Computed values

rev-vdW-DF2//r2SCAN+rVV10 run on H/Si(001)-(2×1), reaction Si3H8(g) + H* → Si2H5* + SiH4(g) (exchange with a surface group; the molecule's Si atom gives one of its own H atoms to the leaving group, and takes the surface's) at a surface Si atom, lateral cell area of 2.36 nm² (remark: not checked against measurements) finished: energy barrier measured from the adsorbed state = 1.55 eV, ΔE_TS with reactants at infinite separation as reference = 1.10 eV, ΔE‡_rev (adsorbed products) = 1.66 eV, E_a,overall incl. desorption (largest energy increase from any state to a later one) = 1.55 eV
rev-vdW-DF2//r2SCAN+rVV10 run on α-cristobalite SiO2(101) with 4.9 single Si-OH groups per nm², reaction O-Ru(C5H5)* + H2 → O-RuH* + CpH (co-reactant's ligand exchange; following O-H* + RuCp2 → O-Ru(C5H5)* + CpH; the grafted Ru is bonded to one O and one OH of the surface), lateral cell area of 1.63 nm² (remark: r2SCAN+rVV10 missed its lab check on barriers; a spin crossing wasn't calculated) finished: energy barrier measured from the adsorbed state = 1.42 eV, ΔE_TS with reactants at infinite separation as reference = 1.06 eV, ΔE‡_rev (adsorbed products) = 0.92 eV, E_a,overall incl. desorption (largest energy increase from any state to a later one) = 3.36 eV
r2SCAN+rVV10 run on amorphous Si3N4 with 4.3 NH2 and 4.3 NH per nm², reaction Hthd → thd* + H* (by O-H scission, opening one of the surface's Si-N bonds; Hthd = 2,2,6,6-tetramethyl-3,5-heptanedione (enol)), 2.33 nm² cell (remark: this method missed its lab check on barriers; its edge-sharing tetrahedra may be unusually reactive; one patch of a glass that a learned potential made; the slab has a lower form) finished: reaction barrier from the adsorbed state = 0.50 eV, ΔE‡ relative to the separated reactants = -0.36 eV
HSE06-D3(BJ)//r2SCAN+rVV10 run on otherwise clean Si(001)-2×1, with its top layer of Ge, reaction CH(CH3)2* → H* + C3H6(g) (β-hydride elimination; the group's β H atom goes to a surface Ge atom that is two bonds from its site) at the two atoms of one dimer (Ge-CH(CH3)2 and Ge-H), lateral cell size 2.36 nm² (remark: not checked against measurements; a spin crossing wasn't calculated; a state with two lone dangling bonds may have a lower, spin-polarized form) finished: activation energy = 1.92 eV, ΔE‡_rev (adsorbed products → TS) = 0.76 eV, overall ΔE‡ including the desorption step (greatest rise from any state to any that follows it) = 2.04 eV